First-principles data

HSE06 predicts that amorphous Si16Al14.9Y5.9O63.2 (remark: a learned potential made the glass) has a calculated band gap including tail states of 5.72 eV. HSE06 gives amorphous Si29.1Al5.1O65.8 (remark: a learned potential made the glass) a calculated band gap including tail states of 6.17 eV. HSE06 predicts that amorphous Si27Sr9.5O63.5 (remark: a learned potential made the glass) has a calculated band gap including tail states of 5.28 eV. r2SCAN predicts that non-crystalline 95SiO2–5TiO2 (mol%) (remark: a learned potential made the glass) has a calculated band gap including tail states of 4.35 eV.